DFT results

crystal	space group	system	functional	remark	result
CuAu-ordered CuInS2	P-4m2	+1.6% biaxial strain in the (001) plane	GGA-PBEsol	-	strain energy per atom 2.276 meV/atom; mean in-plane stress σ_∥ (positive = tensile) 1.189 GPa
MgCdGe	F-43m	+1.5% uniaxial strain along [111]	HISS	doubtful: the result may have an error that comes from the set-up or the analysis	strain energy per atom 2.222 meV/atom; stress along the uniaxial loading direction (positive for tension) 2.051 GPa
Fe7Ni	Cmmm	(001) biaxial strain, ε_∥ = +3.6%, ε_⊥ = 0	PET-OMat-S (machine-learned potential)	-	strain energy per atom 30.24 meV/atom; mean in-plane stress σ_∥ (positive = tensile) 11.39 GPa
Hg3SeTe2	I-4m2	shear strain of +2.4% between the [100] and [001] directions	Stillinger-Weber (force field)	-	strain energy per atom 1.081 meV/atom; shear stress 0.450 GPa
K2ZrTiO6	Cm	under uniaxial strain of +1.6% in the [100] direction, other dimensions fixed	GGA-PBEsol	-	strain energy per atom 1.541 meV/atom; stress along the uniaxial loading direction (positive for tension) 2.314 GPa
Cd4Zn4Se7Te	P3m1	shear strain of +4.5% between the [11-20] and [0001] directions	GGA-PBEsol	-	strain energy per atom 2.451 meV/atom; shear stress 0.680 GPa
Na6AsPS8	Pm	uniaxial strain ∥ [001]: +2%	GGA-PBEsol	-	strain energy per atom 0.472 meV/atom; stress along the uniaxial loading direction (positive for tension) 0.334 GPa
Cd5Hg3S8	P3m1	under biaxial strain of -0.8% in the (11-20) plane	PET-OMat-S+D3(BJ) (machine-learned potential)	-	strain energy per atom 0.755 meV/atom; mean in-plane stress σ_∥ (positive = tensile) -0.578 GPa
La2CoNiCu2Si4	P4mm	under biaxial strain of +3% in the (110) plane	DFT-LDA	-	strain energy per atom 17.10 meV/atom; mean in-plane stress σ_∥ (positive = tensile) 5.761 GPa
Li2HPS4	P1	uniaxial strain ∥ [100]: -3%	PET-MAD-S 1.6+D3(BJ) (machine-learned potential)	-	strain energy per atom 1.132 meV/atom; stress along the uniaxial loading direction (positive for tension) -0.633 GPa
BaScCuSe3	Cmcm	uniaxial strain ∥ [100]: +3%	SevenNet-l3i5 (machine-learned potential)	-	strain energy per atom 4.964 meV/atom; stress along the uniaxial loading direction (positive for tension) 2.152 GPa
wurtzite InP	P63mc	-2.4% biaxial strain in the (10-10) plane, other dimensions held	Vashishta (force field)	-	strain energy per atom 13.85 meV/atom; mean in-plane stress σ_∥ (positive = tensile) -3.666 GPa